DFT results

| crystal | symmetry | system | method | result |
|---|---|---|---|---|
| zinc-blende InP | F-43m | Se on P's site, in its lowest form at each charge | DD-r2SCAN | elastic dipole P at charge +1, Fermi level at the valence band maximum, with Pij = P δij (positive for expansion of the host) 3.8 eV |
| gallium monoarsenide | - | Mo interstitial, most stable configuration of each charge state | HSE06 | diagonal component of the isotropic elastic dipole tensor, P11 = P22 = P33 (charge state 0, positive for lattice expansion) 2.8 eV |